CaPd2Si2 (I4/mmm), r2SCAN structure; r2SCAN with spin–orbit coupling; Fermi velocity averaged over the Fermi surface 6.40 ×10⁵ m/s
niobium platinum silicide (NbPtSi) (Pnma), r2SCAN structure, axes b < a < c; LAK; Fermi velocity averaged over the Fermi surface 3.43 ×10⁵ m/s
ZrGa2-type Al₂Ti, r2SCAN structure, axes a < c < b; r²SCAN; Fermi velocity averaged over the Fermi surface 4.96 ×10⁵ m/s
RhPb (P6/mmm), r2SCAN structure; HSE; Fermi velocity averaged over the Fermi surface 10.3 ×10⁵ m/s
BGe₃Nb₅ (P6₃/mcm), r2SCAN structure; HSE; Fermi velocity averaged over the Fermi surface 4.73 ×10⁵ m/s
Li₄Ba₃Bi₄ intermetallic (Immm), r2SCAN structure, axes a < b < c; LAK (remark: without dispersion, so weakly bound layers or chains may lie too far apart); Fermi velocity averaged over the Fermi surface 4.19 ×10⁵ m/s
ScPt₂Sn intermetallic (Fm-3m), r2SCAN structure; HSE (remark: the lattice has imaginary phonons at 295 K in one or more functionals); Fermi velocity averaged over the Fermi surface 8.17 ×10⁵ m/s
cubic CTi₂, r2SCAN structure; r²SCAN; Fermi velocity averaged over the Fermi surface 3.49 ×10⁵ m/s
triclinic IrTe₂, r2SCAN structure, axes a < b < c; LAK (remark: without dispersion, so weakly bound layers or chains may lie too far apart); Fermi velocity averaged over the Fermi surface 6.07 ×10⁵ m/s
Ni₂HfGa intermetallic (Fm-3m), r2SCAN structure; HSE; Fermi velocity averaged over the Fermi surface 4.91 ×10⁵ m/s
D011 Al₃Ni, r2SCAN structure, axes c < a < b; HSE; Fermi velocity averaged over the Fermi surface 8.69 ×10⁵ m/s
YIr₃ intermetallic (R-3m), r2SCAN structure; r2SCAN with spin–orbit coupling; Fermi velocity averaged over the Fermi surface 2.13 ×10⁵ m/s
face-centered cubic Li, r2SCAN structure; LAK; Fermi velocity averaged over the Fermi surface 9.67 ×10⁵ m/s
L12 InMg₃ (Pm-3m), r2SCAN structure; r2SCAN with spin–orbit coupling; Fermi velocity averaged over the Fermi surface 11.8 ×10⁵ m/s
magnesium rhodium arsenide (Mg₄Rh₇As₆) (Im-3m), r2SCAN structure; HSE; Fermi velocity averaged over the Fermi surface 3.98 ×10⁵ m/s
ZrIn₂ intermetallic (I4₁/amd), r2SCAN structure; r²SCAN; Fermi velocity averaged over the Fermi surface 6.08 ×10⁵ m/s
LuAu4 (I4/m), r2SCAN structure; r2SCAN with spin–orbit coupling; Fermi velocity averaged over the Fermi surface 8.71 ×10⁵ m/s
Ni2Ta9S6 (P-62m), r2SCAN structure; HSE; Fermi velocity averaged over the Fermi surface 2.85 ×10⁵ m/s
tantalum cobalt boride (TaCoB₂) (Pnma), r2SCAN structure, axes b < a < c; GGA-PBEsol; Fermi velocity averaged over the Fermi surface 2.26 ×10⁵ m/s
calcium rhodium hydride (Ca₄Rh₃H₁₂) (Im-3m), r2SCAN structure; LAK; Fermi velocity averaged over the Fermi surface 8.48 ×10⁵ m/s
Zr5Sb3S (P63/mcm), r2SCAN structure; r2SCAN with spin–orbit coupling; Fermi velocity averaged over the Fermi surface 3.80 ×10⁵ m/s
BLaNNi (P4/nmm), r2SCAN structure; LAK; Fermi velocity averaged over the Fermi surface 5.38 ×10⁵ m/s
B₂Ir₅Mg₂Si (P4/mbm), r2SCAN structure; LAK; Fermi velocity averaged over the Fermi surface 8.60 ×10⁵ m/s
La₃Sn₄ intermetallic (Cmcm), r2SCAN structure, axes a < b < c; HSE; Fermi velocity averaged over the Fermi surface 5.11 ×10⁵ m/s